Sr2SeI2 (space group P-3m1) | DFT (LDA) | electron band mass 0.50 m_e
ZrSiC2 (space group R3m) | DFT (r2SCAN) | electron band mass 0.52 m_e
HgMn3STe3 (space group C2) | PBEsol+U | electron band mass 0.16 m_e
Cl$_{4}$Li$_{3}$Na (space group Imm2) | hybrid DFT (HSE06) | electron band mass 0.50 m_e